r²SCAN+rVV10 predicts that L21 Co₂MnAl(110)/cubic Ca(110), fit 4 has a work of separation of 2.07 J/m², a shortest distance across of 2.65 Å and a contact potential of 1.95 eV.

r²SCAN+rVV10 gives I4/mmm In(001) on P42/n Nb3Si(100) a work of separation of 2.55 J/m², a shortest distance across of 2.65 Å and a contact potential of 0.451 eV.